According to HSE06, In on Si's site next to interstitial O in diamond cubic Si (space group Fd-3m) (charge 0, spin 1/2, about Cs symmetry, nucleus: Si with 1 O at 1.64 Å and 3 Si at 2.33 to 2.35 Å, 3.18 Å from the atom with the most spin) has a net spin on the atom (in its Voronoi cell) of 0.009 electrons, a net s spin on the atom (in its PAW sphere) of 0.002 electrons, a net p spin on the atom (in its PAW sphere) of 0.005 electrons and a net d spin on the atom (in its PAW sphere) of 0.001 electrons.